DFT results

Within RPA@PBEsol, Hf2Co4AgAu intermetallic (I4/mmm) (remark: doubtful: it includes the strain energy of another functional's geometry) is found to have an E_form of -0.13 eV atom⁻¹.

Within DFT-r2SCAN, the molybdenum nitride Mo2N (R-3m) is found to have an E_form of -0.31 eV atom⁻¹. Experimentally, Mo2N (phase not stated) has a formation enthalpy of -19.5 kcal/mol (298.15 K, combustion calorimetry).

Within optB88-vdW, GaB4N3P2 (Imm2) is found to have an E_form of -0.27 eV atom⁻¹.

MnIrO3 (R-3) was studied in vdW-DF2 (remark: not the ground state; doubtful: it includes the strain energy of another functional's geometry), where its E_form equals -1.40 eV atom⁻¹.